Relaxed structures from a DFT study of a Ga vacancy near the interface of SiO2 on the polar faces of GaN

They can include metastable forms and reference structures, such as a clean host or a free molecule. Learned potentials proposed many of the starting structures, and made any amorphous part.

A periodic cell (Ga157H12N150O146Si66, charge -3), relaxed in HSE06:
531
Lattice="11.0371 11.4701 0 -11.9201 11.4701 0 0.483 -0.349 25.1699" pbc="T T T"
N -9.17 8.874 0.446
N 2.308 8.879 0.432
N -3.018 7.238 0.512
N -3.453 18.703 0.515
N -6.88 11.146 0.617
N 4.603 11.142 0.608
N -2.091 4.214 0.694
N 3.23 5.761 0.7
N 0.125 6.507 0.71
N -6.061 8.042 0.701
N 5.423 8.045 0.679
N -2.534 15.682 0.706
N -5.667 16.378 0.738
N 2.792 17.226 0.728
N -0.315 17.975 0.734
N 1.018 3.494 0.833
N -0.761 9.599 0.814
N 7.728 10.38 0.847
N 5.82 16.376 0.751
N -1.203 21.064 0.833
N -1.158 1.219 0.911
N -3.752 10.385 0.853
N -10.024 11.958 0.854
N 1.461 11.96 0.854
N -1.599 12.687 0.918
N -4.718 13.428 0.907
N 6.767 13.42 0.905
N 0.578 14.965 0.864
N -7.8 14.22 0.962
N 3.682 14.212 0.977
Ga -7.397 9.38 1.233
Ga 4.079 9.372 1.235
Ga -3.448 5.464 1.282
Ga 1.886 7.087 1.291
Ga -1.207 7.77 1.266
Ga -4.267 8.576 1.345
Ga 7.199 8.575 1.341
Ga -10.444 10.119 1.331
Ga 1.036 10.112 1.337
Ga -3.907 16.931 1.279
Ga 1.449 18.557 1.279
Ga -1.66 19.236 1.268
Ga 2.768 4.029 1.44
Ga -0.342 4.769 1.372
Ga -6.466 6.227 1.382
Ga 4.998 6.234 1.376
Ga -5.155 11.618 1.402
Ga 6.322 11.609 1.406
Ga -8.196 12.391 1.372
Ga 3.288 12.372 1.38
Ga -0.792 16.232 1.379
Ga 0.572 1.742 1.51
Ga -2.491 2.468 1.451
Ga -2.011 10.912 1.507
Ga 9.459 10.921 1.504
Ga 0.134 13.195 1.516
Ga -2.938 13.93 1.451
Ga -6.039 14.693 1.54
Ga 5.452 14.68 1.537
Ga 2.335 15.485 1.451
N 1.903 7.077 3.23
N -1.227 7.818 3.22
N -7.377 9.347 3.223
N 4.109 9.343 3.199
N -1.657 19.275 3.248
N 2.766 4.004 3.349
N -0.321 4.739 3.299
N -3.402 5.526 3.262
N -6.476 6.283 3.316
N 5.002 6.295 3.288
N -4.279 8.567 3.286
N 7.206 8.567 3.282
N -10.446 10.097 3.285
N 1.02 10.101 3.268
N -8.232 12.392 3.337
N 3.25 12.382 3.345
N -0.763 16.222 3.329
N -3.853 16.996 3.257
N 1.471 18.543 3.253
N 0.592 1.703 3.422
N -2.515 2.467 3.392
N -2.055 10.881 3.422
N 9.428 10.875 3.42
N -5.16 11.626 3.352
N 6.321 11.617 3.353
N 0.154 13.178 3.427
N -2.96 13.941 3.394
N -6.046 14.699 3.443
N 5.443 14.689 3.444
N 2.341 15.474 3.379
Ga -6.049 8.078 3.927
Ga 5.411 8.075 3.93
Ga -9.118 8.845 3.932
Ga -0.311 18.023 3.906
Ga -3.409 18.759 3.943
Ga -1.179 1.203 4.032
Ga 1.012 3.517 4.006
Ga -2.071 4.274 3.986
Ga -5.138 5.024 3.989
Ga 3.21 5.819 4.008
Ga 0.138 6.556 3.958
Ga -2.938 7.293 3.959
Ga 2.355 8.823 3.987
Ga -0.721 9.561 3.956
Ga -3.832 10.347 3.976
Ga 7.644 10.342 3.982
Ga -6.926 11.114 3.965
Ga 4.548 11.081 3.987
Ga -9.999 11.883 3.97
Ga 1.48 11.853 3.988
Ga -1.62 12.672 4.03
Ga -4.726 13.412 4.019
Ga 6.768 13.394 4.022
Ga -7.841 14.205 4.019
Ga 3.662 14.166 4.011
Ga 0.571 14.968 4.006
Ga -2.543 15.744 3.972
Ga -5.617 16.515 4.002
Ga 2.793 17.267 3.951
Ga -1.171 21.042 3.951
N 3.382 5.675 5.833
N -0.062 6.5 5.8
N 2.421 9.044 5.821
N 1.009 3.482 5.933
N -2.113 4.233 5.925
N -5.155 5.026 5.931
N -2.998 7.323 5.913
N -6.052 8.078 5.893
N 5.458 8.082 5.891
N -9.114 8.851 5.889
N -0.729 9.598 5.903
N 7.665 10.347 5.933
N -3.836 10.361 5.925
N -6.915 11.103 5.922
N 4.601 11.134 5.936
N -10.011 11.87 5.919
N 1.454 11.923 5.928
N -4.729 13.42 5.95
N 0.577 14.977 5.936
N -2.521 15.744 5.918
N -5.558 16.504 5.936
N 2.81 17.265 5.892
N -0.294 18.028 5.874
N -3.39 18.776 5.902
N -1.157 21.052 5.9
N -1.172 1.179 5.974
N -1.622 12.678 5.973
N 6.761 13.409 5.954
N -7.821 14.156 5.953
N 3.668 14.192 5.955
Ga 2.772 4.089 6.528
Ga -0.301 4.812 6.509
Ga -1.154 7.795 6.524
Ga 1.069 10.068 6.533
Ga -2.046 10.853 6.529
Ga -8.248 12.39 6.539
Ga 3.233 12.369 6.533
Ga -2.968 13.956 6.541
Ga -6.06 14.736 6.541
Ga 2.344 15.489 6.537
Ga -0.755 16.24 6.52
Ga 1.485 18.533 6.498
Ga -1.637 19.29 6.533
Ga 0.612 1.71 6.56
Ga -2.515 2.469 6.552
Ga -3.385 5.536 6.577
Ga -6.465 6.296 6.565
Ga 4.951 6.301 6.559
Ga -4.284 8.583 6.559
Ga 7.193 8.569 6.567
Ga -7.354 9.335 6.567
Ga 4.089 9.307 6.557
Ga -10.449 10.105 6.56
Ga 9.432 10.847 6.552
Ga -5.151 11.636 6.56
Ga 6.341 11.624 6.572
Ga 0.167 13.179 6.565
Ga 5.451 14.708 6.557
Ga -3.845 17.008 6.596
N 1.511 18.537 8.428
N 0.629 1.683 8.531
N 2.767 4.034 8.469
N -0.324 4.755 8.465
N -6.452 6.296 8.533
N 5.024 6.298 8.538
N -1.203 7.84 8.514
N -4.274 8.594 8.528
N 7.222 8.578 8.537
N -7.333 9.335 8.544
N -10.441 10.104 8.534
N 1.053 10.139 8.517
N 9.456 10.835 8.505
N -2.04 10.871 8.481
N -5.136 11.64 8.517
N 6.361 11.636 8.53
N -8.248 12.389 8.491
N 3.241 12.408 8.493
N 0.189 13.184 8.54
N 8.517 13.929 8.487
N -2.974 13.953 8.476
N -6.044 14.725 8.498
N 5.448 14.722 8.512
N 2.326 15.515 8.476
N -0.761 16.227 8.464
N -1.638 19.292 8.486
N -3.415 5.526 8.554
N 1.941 7.066 8.6
N 4.16 9.344 8.553
N -3.856 17.002 8.566
Ga -1.184 1.184 9.045
Ga 0.22 6.556 8.996
Ga -1.632 12.679 9.025
Ga -7.848 14.233 9.03
Ga 3.651 14.223 9.044
Ga -0.263 18.026 8.994
Ga 1.024 3.53 9.09
Ga -2.058 4.237 9.127
Ga 3.212 5.832 9.141
Ga -2.957 7.31 9.148
Ga 2.346 8.784 9.095
Ga -0.691 9.616 9.114
Ga 4.577 11.146 9.097
Ga -6.908 11.159 9.105
Ga -4.738 13.449 9.125
Ga 6.764 13.432 9.146
Ga 0.578 14.997 9.123
Ga -2.525 15.718 9.131
Ga 1.913 20.288 9.131
Ga 5.47 8.045 9.192
Ga -5.995 8.052 9.197
Ga -3.787 10.373 9.154
Ga 7.692 10.356 9.169
Ga -9.972 11.874 9.174
Ga 1.513 11.878 9.168
Ga -5.646 16.49 9.227
Ga 5.869 16.479 9.238
Ga 2.812 17.273 9.159
Ga -3.394 18.778 9.194
Ga -1.154 21.037 9.195
N -1.626 12.705 10.931
N -7.892 14.245 10.919
N 3.598 14.268 10.933
N -0.195 18.026 10.863
N -1.168 1.179 10.959
N 0.135 6.541 10.968
N 0.98 3.495 11.072
N -2.084 4.187 11.059
N 3.25 5.786 11.112
N -9.086 8.829 11.082
N 2.385 8.862 11.101
N -0.654 9.608 11.131
N -3.726 10.403 11.101
N 7.757 10.38 11.113
N -6.923 11.175 11.079
N 4.563 11.182 11.077
N -4.763 13.447 11.082
N 6.734 13.432 11.103
N 0.522 14.998 11.137
N -2.531 15.693 11.076
N 2.832 17.276 11.082
N -2.97 7.314 11.163
N -5.977 8.081 11.223
N 5.498 8.072 11.234
N -3.39 18.759 11.182
N -1.106 20.964 11.201
N -9.948 11.885 11.271
N 1.534 11.924 11.277
N -5.683 16.453 11.258
N 5.835 16.458 11.27
Ga 0.569 1.694 11.435
Ga -1.15 7.798 11.388
Ga -7.332 9.374 11.447
Ga 4.139 9.37 11.439
Ga 0.11 13.166 11.471
Ga -0.333 4.804 11.647
Ga -0.792 16.355 11.587
Ga -1.554 19.102 11.643
Ga -1.939 10.94 11.683
Ga 9.546 10.882 11.725
Ga 6.375 11.632 11.703
Ga -5.108 11.652 11.694
Ga -8.137 12.546 11.716
Ga 3.356 12.547 11.703
Ga -2.97 13.908 11.693
Ga 8.534 13.881 11.717
Ga -6.177 14.617 11.69
Ga 5.335 14.612 11.708
Ga 2.756 4.034 11.751
Ga -3.373 5.464 11.762
Ga 1.892 7.036 11.751
Ga 2.334 15.516 11.758
Ga -3.884 16.939 11.762
Ga 1.486 18.498 11.765
Ga 7.273 8.638 11.884
Ga -4.201 8.662 11.881
Ga 1.111 10.072 11.902
Ga 4.515 17.765 11.948
Ga 0.646 21.519 11.902
Ga 4.907 6.293 11.965
O -1.265 17.518 13.064
O -7.074 13.503 13.192
O 4.473 13.522 13.187
H 2.7 3.842 13.271
H 1.715 6.987 13.272
O 10.271 11.397 13.345
O -1.194 11.503 13.29
H 2.296 15.423 13.287
H 1.288 18.378 13.278
O -0.387 5.235 13.404
O 6.125 11.225 13.423
O -5.361 11.268 13.416
O -3.02 13.407 13.433
O -3.067 5.289 13.519
O 8.523 13.369 13.461
O -3.708 16.738 13.552
O 0.983 21.139 13.639
O 7.42 8.94 13.686
O -4.083 8.976 13.678
O 1.377 9.727 13.665
O 4.752 6.364 13.809
O 4.344 17.846 13.78
Si -2.291 17.022 14.233
Si -1.681 5.296 14.327
Si 9.292 12.243 14.33
Si -2.201 12.308 14.284
Si 6.973 10.31 14.433
Si -4.506 10.355 14.42
Si 4.545 13.845 14.795
Si -7.045 13.865 14.794
Si -9.167 9.435 14.941
Si 2.297 9.444 14.935
O -3.195 11.192 14.929
O 5.701 14.997 14.909
O -5.94 15.071 14.884
O -1.738 15.691 14.94
O 3.105 8.044 14.967
O -8.063 10.632 14.977
O 3.426 10.621 14.968
O 8.261 11.157 14.974
O 2.706 19.52 14.962
Si 3.86 6.622 15.125
Si 3.49 18.115 15.12
O -1.629 4.045 15.341
O 2.738 5.434 15.306
O -1.695 6.642 15.278
O -8.504 14.339 15.309
O 3.101 14.374 15.298
O 2.376 16.926 15.326
O -2.325 18.245 15.295
O -1.341 13.099 15.417
O -0.886 1.507 15.502
O 5.943 10.107 15.685
O -5.527 10.164 15.681
O -6.583 12.632 15.726
O 4.94 12.59 15.72
O 0.555 14.905 15.68
O 0.874 3.442 15.772
Si 2.397 3.977 15.92
Si -1.022 14.61 15.896
Si 2.062 15.45 15.908
O -4.01 5.685 16.041
Si -6.852 11.048 15.969
Si 4.636 11.015 15.968
O -4.609 17.268 16.021
Si -0.659 3.006 16.076
Si -5.188 15.737 16.154
Si 6.391 15.656 16.222
O 1.457 9.516 16.302
O 0.989 20.955 16.283
Si -2.835 6.781 16.404
Si -3.45 18.354 16.434
O -6.666 6.73 16.523
O 4.712 6.685 16.558
O -3.221 8.358 16.609
O 8.125 8.455 16.673
O -4.035 14.73 16.655
O -1.03 9.856 16.884
O 7.395 14.585 16.882
O -1.502 21.296 16.884
O -6.308 15.836 17.324
O 5.181 15.853 17.288
O -1.59 14.744 17.431
O 2.61 4.075 17.5
Si -2.507 9.539 17.471
Si 0.445 9.571 17.518
Si 8.94 9.591 17.509
O -7.33 10.779 17.489
O 4.159 10.771 17.493
O 2.203 15.521 17.495
Si -0.022 21.014 17.508
O -1.145 3.04 17.647
O -3.492 10.807 17.671
O 8.026 10.902 17.762
Si 4.849 17.343 17.834
Si 5.231 5.851 17.868
O -2.31 6.347 17.877
O -2.853 17.861 17.854
Si -3.123 14.594 17.993
Si -2.688 3.049 18.193
O 0.487 8.161 18.337
O 0.031 19.604 18.327
O -10.622 10.758 18.507
O 0.883 10.786 18.517
O -4.85 6.346 18.667
O 6.57 6.339 18.704
O -3.386 13.184 18.722
Si 2.699 4.811 18.911
O 4.039 5.728 18.948
Si -3.975 11.696 18.947
Si 2.311 16.286 18.89
O 3.635 17.227 18.896
O -2.158 9.116 19.003
O 9.306 9.105 19.016
Si 4.358 11.239 19.025
Si -7.108 11.259 19.015
O 8.042 13.184 19.033
Si -3.319 5.891 19.063
O -5.562 11.697 19.133
Si 7.488 11.677 19.093
O -3.578 15.736 19.064
O 1.02 17.229 19.14
Si -3.811 17.346 19.055
O -3.098 4.286 19.17
O 1.418 5.766 19.167
O 5.901 11.643 19.207
O -7.982 12.6 19.274
O 3.499 12.593 19.269
Si 0.959 7.256 19.597
Si 0.533 18.705 19.581
O 2.415 15.083 19.944
O 2.797 3.595 19.951
O -7.522 10.024 20.004
O 3.934 10.008 20.006
Si -10.79 11.264 20.045
Si 0.706 11.287 20.053
O 1.817 19.438 20.23
O 1.607 1.317 20.308
O 2.248 7.964 20.259
Si -2.093 10.057 20.326
O -3.382 11.023 20.302
O 1.185 12.812 20.322
Si -8.85 13.521 20.294
Si 2.656 13.531 20.292
O -2.89 6.588 20.448
Si 9.387 10.009 20.363
O 8.065 10.923 20.413
O -0.846 11.079 20.422
O 10.619 11.05 20.432
O -3.316 17.987 20.447
O -0.689 18.49 20.644
O -0.27 7.086 20.656
Si -8.661 9.316 20.931
Si 2.806 9.315 20.95
O -9.897 10.351 21.024
O 1.579 10.363 21.039
Si -1.731 7.336 21.295
Si -2.15 18.738 21.29
O -2.013 8.925 21.458
O -2.403 20.326 21.464
O -7.987 13.639 21.649
O 3.522 13.648 21.645
O -8.259 8.899 22.448
O -6.576 11.517 22.351
O 4.906 11.517 22.358
O 3.225 8.915 22.465
O -1.848 6.762 22.823
Si -7.097 12.958 22.799
Si 4.392 12.96 22.805
O -2.275 18.187 22.827
O -5.768 8.982 23.427
O 5.751 8.977 23.397
O 4.935 4.51 23.483
O -0.418 4.631 23.531
O 2.346 5.084 23.536
O 1.116 7.678 23.524
O -5.887 13.736 23.543
O 4.497 15.981 23.507
O 0.683 19.13 23.537
O -1.666 2.261 23.606
O -3.111 4.421 23.628
O -2.112 13.719 23.619
O 5.602 13.739 23.552
O -3.552 15.875 23.632
O -0.848 16.078 23.553
O 1.904 16.536 23.571
O 1.128 1.182 23.729
O -4.506 6.593 23.665
O 6.99 6.589 23.656
O 0.688 12.671 23.746
O 4.295 6.937 23.798
O -3.164 8.665 23.83
Si 2.293 8.717 23.804
O 8.356 8.657 23.822
Ga -5.875 10.724 23.803
O -1.572 10.678 23.827
Ga 5.61 10.711 23.801
O 9.915 10.678 23.829
O -4.131 11.241 23.816
O 7.356 11.235 23.809
O 3.837 18.406 23.824
Si 1.86 20.175 23.795
Ga 0.78 5.92 23.941
O -9.789 10.216 23.872
O 1.681 10.233 23.864
O 3.256 12.552 23.948
Si -1.675 3.797 24.047
Si -2.955 7.081 23.956
O -8.222 12.533 23.95
Ga -5.316 15.494 23.971
Ga 6.172 15.492 23.976
Ga 0.336 17.376 23.953
Si -3.383 18.542 23.952
Ga -0.616 0.917 24.117
Si 3.791 5.412 24.086
Si -5.74 7.584 24.108
Si 5.75 7.584 24.091
Ga -1.052 12.379 24.124
Si -2.12 15.254 24.057
Si 3.35 16.875 24.107
Si -3.03 10.193 24.26
Si 8.455 10.188 24.255
Si -9.596 11.764 24.272
Si 1.887 11.773 24.275
H 1.509 3.085 24.983
H -0.334 9.372 24.971
H 1.07 14.558 25.013
H -0.778 20.835 24.989
H -4.261 13.044 25.054
H 7.223 13.033 25.052
H -7.236 13.883 25.119
H 4.236 13.874 25.133
